La4HfAs5 (space group I4), (100) surface, 9.4 Å film
functional: MS1
calculated energy band gap: 0.00 eV

InMnGaF6(11-20) (space group P312), film thickness 10.9 Å
functional: HSE
calculated energy band gap: 4.67 eV

InAu3Sn3 (space group R-3), (10-11) surface, 13.1 Å film
functional: r²SCAN
calculated energy band gap: 0.00 eV

Hf2Nb2TaTi3C8 (space group P1)
functional: HSE12+SOC
calculated energy band gap: 0.00 eV

Ag2Al(010) (space group P21/m), film thickness 7.5 Å
functional: HISS
calculated energy band gap: 0.00 eV

Mg4Ga2N(110) (space group I41/amd), film thickness 7.5 Å
functional: HSE12
calculated energy band gap: 0.00 eV

TiMo2S3Se3 (space group Cm)
functional: HSE06+D3(BJ)
calculated energy band gap: 0.63 eV

PdNi2Sn4 (space group R-3m), (10-11) surface, 10.6 Å film
functional: HISS
calculated energy band gap: 0.00 eV

ZnIn2Se4 (space group P-42m)
functional: HSE
calculated energy band gap: 1.85 eV
measured: ZnIn2Se4 (phase not stated): band gap = 1.82 eV (one of three discrepant reported values)

Nb3Ni5Sb5(100) (space group C2), film thickness 13.8 Å
functional: HISS+SOC
calculated energy band gap: 0.00 eV

NaVF4(001) (space group P21/c), film thickness 3.7 Å
functional: HSE
calculated energy band gap: 3.96 eV

Ta3MoW4B4 (space group Amm2)
functional: HSE
calculated energy band gap: 0.00 eV